InAlP2 (P-4m2), substitutional Fe impurity at the Al site / DD-RSH-CAM (remark: this method missed its lab check on levels) / E_ZPL (electron capture, initial charge 0) 1.54 eV / Franck–Condon relaxation energy on electron trapping by the 0 charge state 0.18 eV / mean phonon energy ħω for electron capture at q = 0 41 meV / HR factor S, lower limit (e⁻ capture, charge state 0) 4.5 / classical barrier for electron capture by multiphonon emission at a center of charge 0 2.55 eV / vertical emission energy for radiative electron capture by the 0 state 1.36 eV